Simulation summary

When CaCu2In [R-3m, No. 166] is calculated with r²SCAN+D4, the density of states within about 0.2 eV of the Fermi level is 0.387 states/eV per atom and the mean Fermi velocity is 7.973 10⁵ m/s.
When NiAl4 [I4/m, No. 87] (ε_biax = -2.4% in the (001) plane) is calculated with PBEsol+DMFT, the calculated band gap is 0.00 eV.
We ran r2SCAN on Ta2MoO8 [Cmm2, No. 35] and found that its density is 6.380 g/cm³, its mean distance to the nearest neighbour is 1.879 Å, its lattice constant a is 3.792 Å, its lattice constant b is 20.65 Å, its lattice constant c is 3.895 Å and its mean distance from the Ta site to its 5 nearest neighbours is 1.950 Å.
When KTlGe2H6 [Pm] is calculated with LDA, the volume is 14.5 Å³ per atom.
We ran r2SCAN on MnCuCo4Sn2 [P4/mmm, No. 123] (ε_biax = -0.75% in the (001) plane) (remark: doubtful: it relaxed to a cell whose proportions differ from the given one's by over 8%) and found that its density of states within about 0.4 eV of the Fermi level is 0.633 states/eV per atom, its spin polarisation near the Fermi level is -31.64 %, its largest spin moment on one atom is 3.512 μB, its energy relative to the unstrained cell is 0.733 meV/atom and its mean in-plane stress, positive in tension is -1.129 GPa.
We ran WC on Mo2Ga2C [P6_3/mmc, No. 194] (+1.6% uniaxial deformation along [0001]) and found that its density of states within about 0.2 eV of the Fermi level is 0.410 states/eV per atom.
When BaFeS2O8 [P-3m1, No. 164] (-0.75% uniaxial deformation along [0001]) is calculated with r2SCAN, the net moment is 0.33 μB per atom.
We ran PBEsol on Y3C2 [R-3m] (at 0.5 GPa) and found that its density of states within about 0.2 eV of the Fermi level is 0.383 states/eV per atom.